Simulation summary

Zr4AlSi [I422] / RPBE (remark: −0.49 eV and +0.17 eV on other faces) / DFT-RPBE adsorption energy of NH relative to that of NH2 -0.40 eV